Computed values

When monoclinic Nb5Al [C2/m] is calculated with r2SCAN meta-GGA, the density of states within about 0.4 eV of the Fermi level is 0.907 states/eV per atom. When a (010)-oriented monoclinic La3Au4Sn2 surface [C2/m] (4.7 Å thick film) is calculated with r2SCAN meta-GGA, the mean distance to the nearest neighbour is 2.964 Å, the distance between the film's outermost nuclei is 3.136 Å and the shortest distance between two atoms is 2.823 Å. When a (110)-oriented cubic TiW3 surface [Fm-3m] (6.7 Å thick film) is calculated with PET-OMAD-S (machine-learned potential), the surface energy is 3.08 J/m2. We ran r2SCAN meta-GGA on the (10-10) surface of Ti6N2O [P-31m] (13.4 Å film) and found that its surface energy is 2.81 J/m2. We ran DFT (PBEsol) on cesium substituting for rubidium in monoclinic RbTlIn2Cl4 [P2/m] (1 out of 4) and found that its substitution energy is 0.01 eV. We ran r2SCAN meta-GGA on tetragonal YAu2Al4Si [P4/nmm] and found that its lattice constant a is 5.938 Å and its lattice constant c is 8.361 Å. We ran r2SCAN meta-GGA on a (11-20)-oriented hexagonal CsY2TlSe4 surface [P-6m2] (10.3 Å thick film) and found that its ionization potential is 4.29 eV. We ran HSE06 hybrid DFT on a (010)-oriented orthorhombic FeCo3Pd3 surface [Imm2] (7.1 Å thick film) (remark: doubtful: it includes the strain energy of another functional's geometry) and found that its surface energy is 1.71 J/m2. We ran HISS on a (001) film of Ni2Al5 (about 10 Å thick, with titanium in place of the outermost aluminum) and found that its density of states within about 0.2 eV of the Fermi level is 0.344 states/eV per atom. We ran TASK on the (11-20) surface of ScSH [P-6m2] (5.2 Å film) and found that its ionization potential is 4.84 eV. We ran r²SCAN+D4 on the neutral phosphorus vacancy (site 4 of 5) in orthorhombic Ga5AlP5Sb [Pmm2] (24-atom cell, μi = μi(pure element)) and found that its formation energy is 3.11 eV. We ran r2SCAN meta-GGA on the (100) surface of Pt4Ag5 [I4/mmm] (8.5 Å film) and found that its work function is 4.59 eV.